We ran RPBE//rev-vdW-DF2 on the reaction AlH(Cp)* → AlH* + (Cp)* on Al/Co-terminated CoAl(110) and found that its activation barrier from the adsorbed reactant is 0.63 eV. We ran hybrid DFT (HSE06) on HfO2 (polar orthorhombic Pca2₁) doped with Pb on 6.25% of the cation sublattice and charge-balanced by vacancies on 3.12% of O sites (stress-free, one quasi-random Hf30Pb2O62 cell, single domain, axis 1 the long one and 3 along the polarization as counted from fluorite) (remark: not checked against measurements) and found that its piezoelectric constant d33 is -1.3 pm/V, its piezoelectric constant d31 is -4.5 pm/V, its piezoelectric constant d32 is -2.5 pm/V, its piezoelectric constant d15 is -4.2 pm/V, its piezoelectric constant d24 is 4.9 pm/V and its piezoelectric constant d33,f of a clamped film (along c) is -3.24 pm/V. We ran DFT (r2SCAN) on an O atom (bonded to 2 Ga and 2 Zn; to 2 Ga and 1 Zn without the defect; 3.42 Å from the defect) at an O vacancy holding two H (charge +2; as one H on metal and a hydroxyl; the missing O was bonded to 2 Ga and 2 Zn; nearest metals Ga at 1.8 Å, Zn at 2.2 Å, Ga at 2.3 Å, Zn at 2.5 Å and Ga at 3.2 Å) in amorphous Ga-Zn oxide (Ga:Zn = 5:1) (remark: such values missed their lab check; a learned potential made the glass) and found that its quadrupole coupling C_Q of ¹⁷O is -2.83 MHz and its field-gradient asymmetry η is 0.83. When interstitial P in 1T-HfS2 (P-3m1) is calculated with DD-RSH-CAM (remark: a lower state may be missing; a further charge may be stable; this method missed its lab check), the lowest stable charge is -1 e. We ran PBE0-D3(BJ)//ωB97X-D3(BJ) on the electron-induced dipolar dissociation of gaseous SiF3I into I⁻ and SiF3⁺ (remark: not checked against measurements) and found that its thermochemical threshold energy at 0 K is 9.61 eV. When interstitial He at the antiphase boundary on (110) in GaSb (F-43m) (charge 0) is calculated with r²SCAN (VASP), the Bader charge of He (on the lowest site in the fault) is -0.1 e, the shortest He-Ga distance (on the lowest site in the fault) is 2.656 Å, the Bader charge of He (far from the fault) is -0.1 e, the shortest He-Ga distance (far from the fault) is 2.690 Å and the relaxation volume (far from the fault) is 3.8 Å³. We ran ωB97M-V//ωB97X-D3(BJ) on the appearance of F⁺ from gaseous HfF2(OH) under electron impact (co-products: HfF(OH) + 2 e⁻) (remark: not checked against measurements) and found that its thermochemical threshold energy at 0 K is 23.98 eV. When a Ga atom (bonded to 4 O and 1 H; to 4 O without the defect; 1.83 Å from the defect) at interstitial H (charge -1; as H on metal; nearest metals In at 1.8 Å, Ga at 1.8 Å, Zn at 2.8 Å, Ga at 3.0 Å and In at 3.1 Å) in a-InGaZnO (In:Ga:Zn = 2:3:1) is calculated with DFT (r2SCAN) (remark: such values missed their lab check; a learned potential made the glass; usually not the lowest form at this charge; the sign means little, as η is near 1), the quadrupole coupling C_Q of ⁷¹Ga is 19.3 MHz and the field-gradient asymmetry η is 0.96. We ran rev-vdW-DF2 on the band of the rock of CH3 bonded to Si (mixed with the antisymmetric Si-C stretch of CH3 bonded to Si; the 3rd highest in wavenumber of 3 such; 2 modes per cell) at the reacting site after the step O-H* + SiMe3(NMe2) → O-SiMe3* + HNMe2 on OH-terminated wurtzite ZnO(0001) (5.6 bridging OH nm⁻²) (1.1 nm² cell) (remark: such values missed their lab check in r2SCAN+rVV10; the slab has an unscreened polarization field; the product may have lower forms) and found that its harmonic wavenumber (intensity-weighted mean) is 642 cm-1. When Zn on B's site in cubic BAs (F-43m) (charge -1) is calculated with DFT (r2SCAN) (remark: such values missed their lab check), the initial-state As 3d binding-energy shift from the perfect crystal (mean over 4 atoms 2.3 Å from the defect's centre) is -1.10 eV. We ran a collision-limit estimate on ωB97M-V//PBE0-D3(BJ) on the gas-phase reaction [MgEt2]2 → 2 MgEt2 (remark: not checked against measurements) and found that its log10 of an upper bound on the high-pressure rate constant in s⁻¹ (200 °C) is 7.1, its log10 of an upper bound on the high-pressure rate constant in s⁻¹ (300 °C) is 9.3 and its log10 of an upper bound on the high-pressure rate constant in s⁻¹ (400 °C) is 10.7. We ran HSE06 on r²SCAN geometries on an In atom (neighbours O at 2.10, 2.10, 2.19, 2.21, 2.22 and 2.35 Å; nearest metal In at 3.23 Å; 4.65 Å from the defect) at an O vacancy holding one H (charge 0; as H on metal; the missing O was bonded to 2 In and 1 Zn; nearest metals In at 1.9 Å, In at 2.3 Å, Zn at 2.4 Å, In at 3.2 Å and Zn at 3.3 Å) in low-density amorphous InGaZnO4 (5.53 g/cm³) (remark: not checked against measurements; a learned potential made the glass; this method's Ga and In couplings were 30 to 70% too small in two measured radicals; the isotropic part lacks core polarization; this form is never the stable one in HSE06) and found that its isotropic ¹¹⁵In hyperfine coupling is 71.6 MHz, its principal ¹¹⁵In hyperfine value (smallest in size) is 70.5 MHz, its principal ¹¹⁵In hyperfine value (middle in size) is 71.0 MHz and its principal ¹¹⁵In hyperfine value (largest in size) is 73.3 MHz. We ran DLPNO-CCSD(T)/CBS//B3LYP-D4 plus ωB97M-V/SMD solvation on the aqueous reaction H3PO4 + H6N2O2Si2 (SMILES O[Si]1(O)N[SiH2]N1) → Si(OH)2(NHSiH2NH2)(OP(O)(OH)2) (undissociated molecules at 1 mol/L in pure water, no explicit solvent) (remark: checked against only a few measurements) and found that its Gibbs energy of reaction at 25 °C is -119.8 kJ/mol. When vanadium disilicide (No. 180) (0.2 at.% excess V) is calculated with RPBE + transition-state theory with r²SCAN vibrations (remark: the same calculation in r2SCAN missed its lab check on diffusion in compounds; leaves out a mechanism that could be faster; a lower path may exist), the Arrhenius activation energy at 300 °C of the net-transport (not tracer) diffusivity of V (along c) is 5.20 eV, the log10 of the net-transport (not tracer) diffusivity of V in cm²/s at 100 °C (along c) is -70.9, the log10 of the net-transport (not tracer) diffusivity of V in cm²/s at 300 °C (along c) is -46.4 and the log10 of the net-transport (not tracer) diffusivity of V in cm²/s at 400 °C (along c) is -39.6. We ran LC-ωPBE-D3(BJ)/SMD//B3LYP-D4 on acid hydrolysis of the Ga–P bond in the GaP cluster model Ga(OH)2(H2O)-PH2 by aqueous H3O⁺ (3 further explicit waters, etchant at 1 mol/L, hydrolysis) (remark: this method missed its lab check; the change with temperature is unreliable; the metal has fewer neighbors than in many solids, so may react far more easily than its film; the metal may hold too few waters; ωB97M-V's barriers on metals are below measured ones) and found that its log10 of the Eyring rate per bond in s⁻¹ (80 °C, 1 mol/L of etchant) is 5.0 and its log10 of the Eyring rate per bond in s⁻¹ (160 °C, 1 mol/L of etchant) is 4.5. We ran LAK + a Boltzmann-Landauer line model on a polycrystalline fcc Au interconnect line with a 1 nm nonconducting liner (trench twice as deep as wide, 295 K, diffuse walls, grain length a third of the conductor's width) (remark: not checked against measurements; some of the line model's inputs missed their lab checks; the functionals differ widely on the bulk resistivity; the grain boundaries' resistance may not be converged; the grain boundaries' resistance may depend on the cell) and found that its resistance per length (12 nm wide trench) is 763 Ω/μm. We ran DFT (r2SCAN) on the Σ3 (33-2)/(-1 -1 14)[1-10] asymmetric tilt grain boundary in bcc Ta and found that its shortest Ta-Ta distance is 2.55 Å. When a C atom (bonded to 2 O and C, and to O of the surface) of intact adsorbed acetic acid on clean monoclinic ZrO2(-111) surface (coverage 0.75 per nm²) is calculated with PBEsol ΔSCF on r²SCAN+rVV10 geometries (remark: its lab check passed, but had no case like this; at best metastable, as a reacted form is lower), the core-level C 1s binding energy (from the vacuum level of the adsorbate-free surface, calibrated to one measured line) is 294.39 eV. When the reaction SiH2I2 → SiHI2* + H* at a full inhibitor layer of aniline (bound by aniline → C6H6N* + ½ H2; 5.4 per nm²), less one molecule per cell, on clean Cu(111) (1.48 nm² cell, gas at 10 Pa) is calculated with transition-state theory on optB88-vdW//r²SCAN+rVV10 (remark: not checked against measurements; from a constrained structure, not a true saddle; the top may be a constrained point on the way into the layer; with estimated vibrations), the Arrhenius activation energy of the reaction from the adsorbed state (400 °C) is 0.74 eV, the log10 of the rate constant of the reaction from the adsorbed state in s⁻¹ (400 °C) is 6.6, the log10 of the reverse rate constant in s⁻¹ (400 °C) is 9.1 and the log10 of the reaction probability per collision (400 °C) is -7.4. When the gas-phase dissociative ionization e⁻ + GeH3(NEt2) → GeH3 + NEt2⁺ (rearranged) + 2 e⁻ is calculated with B2GP-PLYP-D3(BJ)//ωB97X-D3(BJ) (remark: not checked against measurements), the thermochemical threshold energy at 0 K is 8.08 eV. When the gas-phase dissociation Mo(EtCp)(CO)2(NO)⁺ → Mo(CO)2(NO)⁺ + EtCp is calculated with ωB97M-V//ωB97X-D3(BJ) (remark: not checked against measurements; the double hybrid and the other functionals disagree), the dissociation energy at 0 K is 4.41 eV. When the gas-phase reaction LaCp2(iBu) → LaCp2 + iBu is calculated with PBE0-D3(BJ) (remark: not checked against measurements), the bond dissociation enthalpy at 298 K is 250.1 kJ/mol and the reaction entropy at 298 K and 1 bar is 173 J/(mol K). We ran rev-vdW-DF2 on the formation of cyclo[CH2CHCHCHCHCH]* and H* from 1,3-cyclohexadiene adsorbed on Ru(10-15) (chd: 1,3-cyclohexadiene) (remark: this method missed its lab check) and found that its activation barrier from the adsorbed reactant is 0.24 eV and its energy of the transition state relative to the gas-phase reactant is -2.81 eV. We ran r²SCAN-D4//ωB97X-D3(BJ) on the gas-phase dissociation Zn(Me-amd)2 → Zn(Me-amd) + Me-amd (Me-amd: N,N'-dimethylacetamidinato) (remark: not checked against measurements) and found that its bond dissociation energy at 0 K is 3.49 eV. When the gas-phase reaction GeF → Ge + F is calculated with a collision-limit estimate on PBE0-D3(BJ) (remark: not checked against measurements), the log10 of an upper bound on the high-pressure rate constant in s⁻¹ (200 °C) is -40.1, the log10 of an upper bound on the high-pressure rate constant in s⁻¹ (300 °C) is -30.4 and the log10 of an upper bound on the high-pressure rate constant in s⁻¹ (400 °C) is -23.7. We ran PBEsol + Landauer transport on the C54 TiSi2(001) / 4 atomic planes of bcc Ta(110) / C54 TiSi2(001) junction (listed from the bottom up, matched at 4:10:4 surface cells, strained by up to 1.2%, each crystal's close-packed rows turned from the last one's by 4° then 4°, with a the shortest axis and c the longest) (remark: the same calculation in r2SCAN missed its lab check on sharp joins of pure metals; an idealized interface) and found that its specific resistance is 2.72 fΩ m², its mean electron reflection probability is 59.3 % and its Landauer conductance per area is 0.2182 ×10¹⁵ S/m². We ran r²SCAN + dilute-defect thermodynamics on Rh2Si (Pnma) (0.2 at.% excess Rh) (remark: this method missed its lab check on diffusion in compounds; a lower path may exist) and found that its effective activation energy at 300 °C of diffusion by the Rh antisite-vacancy pair, formation plus migration (along a) is 2.97 eV and its effective activation energy at 300 °C of diffusion by the divacancy, formation plus migration (along a) is 3.58 eV. When the electron-induced dipolar dissociation of gaseous NiFCl into F⁻ and NiCl⁺ is calculated with ωB97M-V//ωB97X-D3(BJ) (remark: not checked against measurements), the thermochemical threshold energy at 0 K is 10.50 eV. We ran hybrid DFT (HSE06) on N on O's site in amorphous In-Zn oxide (In:Zn = 2:1) (at an O site originally bonded to In at 2.13 Å, In at 2.17 Å, In at 2.18 Å, In at 2.24 Å) (remark: a learned potential made the glass; not checked against measurements, and a related check on crystals missed; the RPA puts such levels lower in energy; one site in one model) and found that its transition level below conduction band (+1/-1) is 0.13 eV. We ran hybrid DFT (HSE06) on copper adatom on free-standing single-layer 1T-SnS2 (remark: not checked against measurements) and found that its binding energy of the free neutral atom to the sheet (positive if bound) is 2.29 eV. When H trapped at a vacancy of Al in TiAl (P4/mmm) is calculated with PBEsol on rescaled r²SCAN geometries (remark: not checked against measurements; run without spin, though r2SCAN would give the crystal moments), the log10 of the vacancies per host atom needed to trap half of the H (100 °C) is -8.8, the log10 of the vacancies per host atom needed to trap half of the H (400 °C) is -5.1 and the log10 of the vacancies per host atom needed to trap half of the H (800 °C) is -3.4. We ran r²SCAN+rVV10 on a free-standing (110) film of 6 cation layers cut from tetragonal (P42/nmc) HfO2 (indexed on a 3.6 × 3.6 × 5.2 Å cell, with 2 NH3 taken up on each face per 26 Å² cell) (remark: not checked against measurements; the film left that phase as it relaxed, and what it became depends on the search; the phase may yet survive in DFT) and found that its effective coordination number in cation layer 1 (counted from the surface, mean of both faces) is 6.1, its effective coordination number in cation layer 2 (counted from the surface, mean of both faces) is 6.7 and its effective coordination number in cation layer 3 (counted from the surface, mean of both faces) is 6.7.